First-principles data

| crystal | case | functional | remark | result |
|---|---|---|---|---|
| a-In–Ga–Zn–O with cation ratio In:Ga:Zn = 2:3:1 | Ga atom (bonded to 4 O; to 5 O without the defect; 2.40 Å from the defect) at an O vacancy (charge +2; the missing O was bonded to 1 In and 2 Ga; nearest metals Ga at 2.4 Å, In at 2.5 Å, Ga at 3.4 Å, In at 3.4 Å and Ga at 3.4 Å) | LAK on r2SCAN geometries | such values missed their lab check; a learned potential made the glass; includes a lasting rearrangement of the glass | C_Q (e²qQ/h) of ⁷¹Ga 20.4 MHz |
| 1T-ZrS2 monolayer, free-standing, with one top-side S point vacancy and one Cs atom | transition state for permeation through the layer | r2SCAN+rVV10 | the spin state depends on the k-mesh | μ_Cs (Hirshfeld) 0.00 μ_B; M_tot 1 μ_B |
| the reaction 7 Al(CH3CH(CH2)CH3)3(g) + 2 Ni(acac)2(g) → Ni2Al3(s) + 4 Al(CH3CH(CH2)CH3)2(acac)(g) + 13 CH3C(CH2)CH3(g) + 13/2 H2(g) | acac: acetylacetonate | optB88-vdW//rev-vdW-DF2 | this method missed its lab check, putting depositions too far uphill | reaction energy (electronic) -2.83 eV; Gibbs free energy change at 200 °C for gaseous reactants and products each at 1 bar -14.51 eV; Gibbs free energy change at 300 °C for gaseous reactants and products each at 1 bar -16.57 eV; Gibbs free energy change at 400 °C for gaseous reactants and products each at 1 bar -18.64 eV |
| amorphous indium-gallium oxide (1:2 In:Ga) | O atom (neighbours Ga at 1.90 Å (which has 4 O), Ga at 2.02 Å (5 O), In at 2.04 Å (4 O); 3.97 Å from the defect) at an O vacancy (charge +2; the missing O was bonded to 3 Ga; nearest metals Ga at 2.1 Å, Ga at 2.4 Å, Ga at 2.5 Å, In at 3.2 Å and Ga at 3.3 Å) | HSE06 ΔSCF on r2SCAN geometries | not checked against measurements; a learned potential made the glass; without the cell's charged background, about 0.2 eV higher per unit of positive charge | O 1s XPS binding energy shift vs. the mean over O atoms in the defect-free film 0.23 eV |
| a regular Hf-O bond near the interface of monoclinic HfO2(001) on amorphous SiO2 | 0.1 Å into the monoclinic HfO2 from interface 2, total charge 0, reaction: among the atoms of Hf-O + H2, a step that breaks Si-O and H-H and forms Si-H, Si-O and O-H | HISS | one path at one site in one model; a more direct path may be much lower; not checked against measurements | transition-state energy relative to the isolated neutral site and gas-phase H2 2.31 eV |
| interstitial O near the interface of HfO2/SiO2 on Si(110) | 1.1 Å into the amorphous HfO2 from interface 3, the second interface of SiO2 with HfO2, bonded to 3 Hf + 1 O at charge 0, bonded to 2 Hf at charge -2, Fermi level at the VBM of Si, against O2 molecules | HISS | one site in one model; not checked against measurements | formation energy of the defect with charge q = 0 1.21 eV; formation energy of the defect with charge q = -1 0.89 eV |
| aqueous oxidation of the Si-Si bond of Si(OH)3-SiH2CH3 (a cluster model of carbon-doped silicon) by peracetic acid | reactants plus 3 explicit H2O, etchant conc. 1 M, multistep oxidative route | r2SCAN-D4/SMD//B3LYP-D4 | this method missed its lab check; in ωB97M-V/SMD it lies below a neighboring minimum, so is no barrier from that side | Gibbs free energy change from the isolated reactants to the second transition state (hydrogen transfer) at 25 °C 41.6 kJ/mol |
| InGaZnO4 in the amorphous state | O atom (bonded to 2 Ga and 1 Zn; 2.58 Å from the defect) at an O vacancy (charge +2; the missing O was bonded to 1 In, 1 Ga and 2 Zn; nearest metals Zn at 2.2 Å, Zn at 2.4 Å, Ga at 2.5 Å, In at 2.6 Å and Ga at 3.5 Å) | LAK on r2SCAN geometries | such values missed their lab check; a learned potential made the glass | ¹⁷O quadrupolar coupling constant C_Q 3.64 MHz |